DFT results

Compound & Space group & Case & Method & Remark & Result \\
\hline
TlTi2(PO4)3 & R-3c & - & r2SCAN meta-GGA & - & elastic tensor component C$_{11}$ 180 GPa; elastic tensor component C$_{12}$ 74.2 GPa; elastic tensor component C$_{13}$ 110 GPa; elastic tensor component C$_{33}$ 244 GPa; elastic tensor component C$_{44}$ 84.0 GPa; elastic tensor component C$_{14}$ -11.5 GPa \\
WMoRh & I4mm & - & r2SCAN meta-GGA & - & plasma frequency ω$_p$ 6.03 eV; RMS Fermi velocity 7.33 ×10⁵ m/s; resistivity–mean free path product (ρλ) 10.4 ×10⁻¹⁶ Ω m²; lowest plasma frequency ω$_p$ 5.40 eV; ħω_p (max) 6.31 eV; resistivity scaling figure of merit ρλ for the best axis 9.41 ×10⁻¹⁶ Ω m² \\
Hf$_2$WNi & P4/mmm & - & r2SCAN meta-GGA & - & CIE L* 79; colour parameter a* -2; color parameter b* 8; CIELAB chroma C* 8 \\
YAgZn & P6$_3$/mmc & - & r2SCAN meta-GGA & - & atomic volume 21 A^3/atom \\
La$_2$Ga$_3$Ge$_4$ & Cmce & - & r2SCAN meta-GGA & - & width of the hyperbolic frequency range 0.15 eV; mean ε2 over 800–2500 nm (interband only, no Drude term) 55 \\
Ga$_2$AsS$_4$ & P4/nnc & - & r2SCAN meta-GGA & - & mean Bader atomic volume of gallium 11.9 Å^3; mean Bader atomic volume of arsenic 21.0 Å^3; mean Bader atomic volume of sulfur 27.5 Å^3 \\
NiRh$_2$F$_{12}$ & P-1 & - & HSE06 hybrid DFT & - & calculated minimum vertical gap between the valence and conduction bands 1.98 eV \\
MnAl$_2$Sb$_2$(PO$_4$)$_6$ & R-3 & - & r²SCAN+U & - & occupation n_3d per Mn atom 5.1; centroid of the occupied Mn 3d PDOS (E$_{VBM}$ = 0) -2.03 eV; occupation n_3p per Al atom 0.8; centroid of the occupied Al 3p PDOS (E$_{VBM}$ = 0) -5.62 eV; occupation n_5s per Sb atom 0.6; centroid of the occupied Sb 5s PDOS (E$_{VBM}$ = 0) -10.42 eV \\
LaCuSnS$_3$ & Pnma & - & r2SCAN meta-GGA & - & electron effective mass along [010] 0.23 m_e; m$_e$* along a 0.93 m_e; m$_e$*[001] 1.2 m_e \\
Li$_2$CaSn & Fm-3m & tin-119 Mössbauer spectra & r2SCAN meta-GGA & - & Sn isomer shift δ (vs. CaSnO$_3$ or SnO$_2$) 1.63 mm/s; Mössbauer quadrupole splitting of tin 0.00 mm/s \\
C$_4$H$_6$N$_6$O & Cc & - & r²SCAN+rVV10 & - & occupation n_2p per C atom 2.4; centroid of the occupied C 2p PDOS (E$_{VBM}$ = 0) -5.43 eV; occupation n_1s per H atom 0.6; centroid of the occupied H 1s PDOS (E$_{VBM}$ = 0) -6.86 eV; occupation n_2p per O atom 5.0; centroid of the occupied O 2p PDOS (E$_{VBM}$ = 0) -3.38 eV \\
Ta$_3$VMo$_8$ & Immm & - & r2SCAN meta-GGA & - & ε′(633 nm) 0.41; optical dielectric constant (imaginary part, 633 nm) 26 \\
Ag$_3$Ga$_6$Al & P-3m1 & - & r2SCAN meta-GGA & - & ε′(633 nm) -30; optical dielectric constant (imaginary part, 633 nm) 29 \\
Pt$_7$Cu$_4$ & P1 & - & r2SCAN meta-GGA & - & d$_{NN}$(Pt–Cu) 2.62 Å; nearest-neighbour spacing d(Pt–Pt) 2.63 Å \\
Ta3MoZn8 & P3m1 & - & r2SCAN meta-GGA & - & Mo-site V$_{zz}$ -1.29 ×10²¹ V/m²; η of the EFG at Mo 0.00; abs(C$_Q$) for Mo 0.686 MHz; highest zero-field quadrupole resonance frequency of the Mo nuclei 0.206 MHz \\
Mn2TiSnO6 & R3 & - & HSE06 hybrid DFT & - & magnitude of the largest Mn magnetic moment within atomic spheres 4.20 Bohr magnetons \\
C$_{14}$H$_{13}$ClO$_4$ & P-1 & - & r²SCAN+rVV10 & - & conduction-band effective mass 24.00 m_e \\
SrFe$_2$(PO$_4$)$_2$·2H$_2$O & C2/m & - & HSE06 hybrid DFT & - & calculated VBM–CBM gap 4.1 eV \\
HfZn$_{11}$Al & C2/m & - & r2SCAN meta-GGA & - & abs(C$_Q$) for Al 1.65 MHz; highest zero-field quadrupole resonance frequency of the Al nuclei 0.494 MHz \\
HfPt9In2 & P4/mmm & - & r2SCAN meta-GGA & - & plasma frequency ω$_p$ 3.59 eV; RMS Fermi velocity 3.70 ×10⁵ m/s; resistivity–mean free path product (ρλ) 15.7 ×10⁻¹⁶ Ω m²; lowest plasma frequency ω$_p$ 3.41 eV; ħω_p (max) 3.68 eV; resistivity scaling figure of merit ρλ for the best axis 14.9 ×10⁻¹⁶ Ω m² \\
Pd$_5$BiSb & P4/mmm & - & r2SCAN meta-GGA & - & reflectance (λ = 450 nm) 49 %; reflectance (λ = 550 nm) 56 %; reflectance (λ = 633 nm) 61 %; reflectance (λ = 650 nm) 62 % \\
Zr$_9$S$_2$ & I4$_1$/amd & - & r2SCAN meta-GGA & - & mean Bader atomic volume of zirconium 21.1 Å^3; mean Bader atomic volume of sulfur 20.6 Å^3 \\
Gd3ZnAlS7 & P63 & - & r2SCAN meta-GGA & - & bulk modulus B 57 GPa \\
TlMnScSe$_3$ & Cmcm & - & r²SCAN+rVV10 & - & spacing between the uppermost valence band and the next one of like spin 0.08 eV \\
BaPt$_2$Si$_2$ & C2/m & - & r2SCAN meta-GGA & - & calculated band gap including spin-orbit coupling 0.00 eV \\
LuPdIn & P-62m & - & r2SCAN meta-GGA & - & ρλ along the worst axis 21.9 ×10⁻¹⁶ Ω m² \\
B6Co12Er & R-3m & - & r2SCAN meta-GGA & - & average Bader charge of Er 1.79 e; average Bader charge of Co 0.04 e; average Bader charge of B -0.37 e \\
MgCu2In2 & P-3m1 & - & r2SCAN meta-GGA & metallic, and in good metals electrons carry most of the heat & K/G 1.73; compressional wave velocity 4.51 km s⁻¹; speed of sound (transverse waves) 2.58 km s⁻¹; Debye sound velocity v$_D$ 2.86 km s⁻¹; Debye temperature (Θ$_D$) 324 K; κ$_{ph}$,min 0.78 W/m-K \\
Cs$_3$TmBi$_2$S$_6$ & C2/m & - & r²SCAN+rVV10 & - & average Bader charge of Cs 0.79 e; average Bader charge of Tm 1.99 e; average Bader charge of Bi 1.39 e; average Bader charge of S -1.19 e \\
In$_3$TaO$_7$ & P-1 & - & r²SCAN shifted to the HSE06 gap & - & direct-transition absorption onset at α = 1 × 10⁴ cm⁻¹ 3.49 eV; calculated absorption edge offset above E$_g$ 0.39 eV; direct-transition absorption onset at α = 10 × 10⁴ cm⁻¹ 4.48 eV; α at 589 nm (direct transitions only) 0.00 per μm; η$_{max}$ of an ideal 0.5 μm thick solar cell (direct transitions only) 1.5 % \\
FeAuO & Cm & - & r2SCAN meta-GGA & - & atomic volume 14 A^3/atom \\
BaRh$_2$F$_{12}$ & P-1 & - & r²SCAN+rVV10 & - & elastic tensor component C$_{44}$ 16.1 GPa; elastic tensor component C$_{55}$ 18.2 GPa; elastic tensor component C$_{66}$ 19.8 GPa; elastic tensor component C$_{14}$ -2.4 GPa; elastic tensor component C$_{15}$ 2.0 GPa; elastic tensor component C$_{16}$ -4.5 GPa \\